PBEsol predicts that the (100) surface of Au4Ag3Sn2 in C2/m (13.1 Å film) has a mean distance to the nearest neighbour of 2.818 Å, a distance between the film's outermost nuclei of 11.60 Å and a shortest distance between two atoms of 2.767 Å.
PBEsol gives the (010) surface plane of FeRhS4 in P21/c, no. 14 (11.0 Å film) a mean distance to the nearest neighbour of 2.195 Å, a distance between the film's outermost nuclei of 9.501 Å and a shortest distance between two atoms of 2.103 Å.
PBEsol predicts that the (001) surface plane of AmI2 (americium diiodide) in P21/c, no. 14 (7.6 Å film) has a mean distance to the nearest neighbour of 3.037 Å, a distance between the film's outermost nuclei of 6.974 Å and a shortest distance between two atoms of 2.944 Å.
r2SCAN predicts that the (110) surface plane of V4WIr5 in P4/mmm, no. 123 (5.8 Å film) has a mean distance to the nearest neighbour of 2.596 Å, a distance between the film's outermost nuclei of 3.785 Å and a shortest distance between two atoms of 2.548 Å.
PBEsol predicts that the (11-20) surface plane of CoCuSn2 in P-6m2, no. 187 (10.0 Å film) has a mean distance to the nearest neighbour of 2.514 Å, a distance between the film's outermost nuclei of 8.178 Å and a shortest distance between two atoms of 2.335 Å.
PBEsol predicts that a (001) film of Rh2Ni3 (about 13 Å thick ({110} on the underlying cubic axes), with Cu for the outermost Ni) has a mean distance to the nearest neighbour of 2.521 Å, a height between the outermost atoms of 11.55 Å and a distance from a replaced site to the nearest atom of the rest of the film of 2.519 Å.
r2SCAN predicts that the (110) surface of MoRh5Ga4 in P4/mmm (8.1 Å film) has a mean distance to the nearest neighbour of 2.532 Å, a distance between the film's outermost nuclei of 6.622 Å and a shortest distance between two atoms of 2.451 Å.
HSE06 predicts that the (100) surface plane of Cd2Zn3S3Se2 in Imm2, no. 44 (6.0 Å film) has a mean distance to the nearest neighbour of 2.391 Å, a distance between the film's outermost nuclei of 4.545 Å and a shortest distance between two atoms of 2.307 Å.
PBEsol gives the (11-20) surface plane of NaTbSe2 in R-3m, no. 166 (8.2 Å film) a mean distance to the nearest neighbour of 2.779 Å, a distance between the film's outermost nuclei of 6.321 Å and a shortest distance between two atoms of 2.710 Å.
r2SCAN gives the (001) surface plane of Ta2Pd in P4/nmm, no. 129 (9.3 Å film) a mean distance to the nearest neighbour of 2.750 Å, a distance between the film's outermost nuclei of 7.516 Å and a shortest distance between two atoms of 2.724 Å.
PBEsol predicts that the (100) surface plane of Co2NiAg in I4/mmm, no. 139 (5.4 Å film) has a mean distance to the nearest neighbour of 2.491 Å, a distance between the film's outermost nuclei of 3.938 Å and a shortest distance between two atoms of 2.437 Å.
PBEsol gives the (110) surface of KNaPdSe2 in Cmc21 (3.6 Å film) a mean distance to the nearest neighbour of 2.596 Å, a distance between the film's outermost nuclei of 3.980 Å and a shortest distance between two atoms of 2.337 Å.